DFT results

At the DFT (r2SCAN) level, Pb2ZnO2BrCl (space group Cm) shows a mean electronic relative permittivity of 4.969 and a long-wavelength refractive index (mean over directions) of 2.229.
According to DFT (PBEsol), YSc2Cu3O6 (yttrium scandium copper oxide) (space group C2/m) (remark: doubtful: it relaxed to a cell whose proportions differ from the given one's by over 8%) has a mean electronic relative permittivity of 5.750 and a long-wavelength refractive index (mean over directions) of 2.398.